DFT-HSE06 gives the (110) surface plane of Tl5Br4I (space group I4/mmm) (6.6 Å film) an electron affinity of 2.12 eV. DFT-HSE06 gives the (110) surface plane of Ta3Nb4Rh (space group P4/mmm) (11.5 Å film) a density of states within about 0.2 eV of the Fermi energy of 0.853 states/eV per atom. DFT-HSE06 gives the (10-10) surface plane of WNi2 (space group P6/mmm) (3.5 Å film) a computed band gap of 0.00 eV. DFT-PBEsol predicts that Sc substituting for Ti in L12 TiPd3 (space group Pm-3m) (1 in 8) has a substitution energy of -1.22 eV. DFT-r2SCAN predicts that Pd substituting for Ir in Sr2IrNi (space group R3m) (1 in 7) has a lattice parameter a of 4.191 Å, an average bond length at the dopant site (3 nearest neighbors) of 2.508 Å and a per-atom volume change ΔV/V0 of 0.305 %. DFT-HSE06 gives the (110) surface plane of half-Heusler TiIrAs (space group F-43m) (6.2 Å film) (remark: doubtful: it includes the strain energy of another functional's geometry) a surface energy γ of 1.99 J/m2. DFT-HSE06 gives Cd3Zn4Te7 (space group R3m) a computed max. energy gap near EF of 1.667 eV and a computed energy gap between occupied and unoccupied states of 1.667 eV. DFT-r2SCAN predicts that the (101) surface plane of NbMo4 (space group I4/m) (8.6 Å film) has a surface energy γ of 3.23 J/m2. DFT (LDA) gives aluminum at the gallium position (2-fold site) in CoGa5 (space group I4/mcm) (1 in 20) (remark: doubtful: it includes the strain energy of another functional's geometry) a substitution energy of -0.26 eV. EAM (force field) gives the (110) surface plane of MgPd5Ag4 (space group P4/mmm) (6.7 Å film) (remark: doubtful: the cells may differ in a second way, such as a distortion that only some of them made, so their differences needn't come from the stated change) a surface energy γ of 1.11 J/m2. AM05 predicts that neutral antisite zinc on the tellurium sublattice (site 4 of 5) in Cd2Zn3Te5 (space group R3m) (40-atom cell, from the pure elements) (remark: doubtful: it includes the strain energy of another functional's geometry) has a ΔEf of 4.44 eV. MS0 predicts that SrNiH6 (space group R-3m) has a computed max. energy gap near EF of 2.785 eV and a computed energy gap between occupied and unoccupied states of 2.785 eV. HISS gives the (110) surface of RuFeP4 (space group P2/m) (7.3 Å film) (remark: doubtful: it includes the strain energy of another functional's geometry) a surface energy γ of 2.04 J/m2. DFT-r2SCAN gives palladium at the tin position in kesterite Cu2ZnSnSe4 (1 in 4) a lattice parameter a of 5.700 Å, a cell length c of 11.18 Å, an average bond length at the dopant site (4 nearest neighbors) of 2.464 Å and a per-atom volume change ΔV/V0 of -1.859 %. DFT-r2SCAN gives niobium at the tantalum position in TaIr2 (space group Pnma) (1 in 8) a lattice parameter a of 5.558 Å, a b of 3.947 Å, a cell length c of 8.363 Å, an average bond length at the dopant site (12 nearest neighbors) of 2.805 Å and a per-atom volume change ΔV/V0 of 0.013 %. DFT-PBEsol predicts that SrCuPtGe2 (space group I-4m2) has a density of states within about 0.4 eV of the Fermi energy of 0.463 states/eV per atom. DFT-HSE06 gives the (100) surface of CoPt2 (space group I4/mmm) (6.7 Å film) (remark: doubtful) a work function of 4.60 eV. PET-OMat-S (machine-learned potential) predicts that TaNb3Ir2Al6 (space group P3m1) has a bulk modulus of 164 GPa. DFT-PBEsol gives the (001) surface plane of alpha-Gd2S3 (22.6 Å film) a computed band gap of 0.63 eV. Experimentally, bulk Gd2S3 (phase not stated) has a band gap of 2.55 eV. DFT-HSE06 gives the (11-20) surface plane of BaCdOS (space group P6_3mc) (10.4 Å film) an electron affinity of 2.09 eV. DFT-r2SCAN predicts that silver at the copper position in Cu2ZnSnS4 (space group I-42m) (1 in 10) has a lattice parameter a of 5.424 Å, a cell length c of 10.93 Å, an average bond length at the dopant site (4 nearest neighbors) of 2.505 Å and a per-atom volume change ΔV/V0 of 1.475 %. DFT (LDA) gives the (101) surface plane of CaNi4Sn2 (space group I4/mcm) (8.1 Å film) (remark: doubtful: it includes the strain energy of another functional's geometry) a surface energy γ of 1.54 J/m2. DFT-HSE06 predicts that the (11-20) surface plane of RuCoNi2 (space group R-3m) (7.6 Å film) has a computed band gap of 0.00 eV. DFT-PBEsol gives neutral oxygen in an interstitial position in TiAl7 (space group Fm-3m) (32-atom cell, Al-rich) a ΔEf of -3.57 eV. SCAN+rVV10 predicts that vanadium at the niobium position in Li2NbO3 (space group C2/m) (1 in 6) (remark: doubtful: it includes the strain energy of another functional's geometry) has a substitution energy of -0.23 eV. WC predicts that a (001) film of Ta3GeSi5 (about 13 Å thick ({0001} on the underlying hexagonal axes), with Pt for the outermost Si) has a computed band gap of 0.00 eV. DFT-HSE06 gives neutral antisite antimony on the arsenic sublattice in Y6As2SbBi3 (space group P-1) (36-atom cell) a density of states within about 0.4 eV of the Fermi energy of 0.110 states/eV per atom. DFT-PBEsol gives AlGa3N2PSb (space group Imm2) a density of states within about 0.4 eV of the Fermi energy of 0.162 states/eV per atom and a formation energy referenced to the Amm2 phases of Ga4N2PSb and Al4N2PSb of 5.838 meV per atom. r2SCAN+SOC predicts that Ta4WC5 (space group I4/mmm) (remark: doubtful: it includes the strain energy of another functional's geometry) has a formation enthalpy of -0.53 eV atom⁻¹. DFT-PBEsol gives a neutral Cs vacancy in Cs3PS3 (space group R3m) (28-atom cell) (remark: doubtful: the cell isn't fully relaxed) a total magnetic moment per cell of 1 Bohr magnetons and a largest atomic spin magnetic moment of 0.087 Bohr magnetons. PBEsol+DMFT gives WMo2Ga (space group P4_2/mmc) a maximum dynamically screened moment of a d shell in the paramagnetic state of 0.000 Bohr magnetons, a max. instantaneous d moment of 1.751 Bohr magnetons and an effective mass enhancement of 1.069. DFT-r2SCAN predicts that lead at the magnesium position in MgLaPd4In2 (space group R-3m) (1 in 4) has a lattice parameter a of 4.568 Å, a cell length c of 26.39 Å, an average bond length at the dopant site (8 nearest neighbors) of 2.813 Å and a per-atom volume change ΔV/V0 of 1.607 %.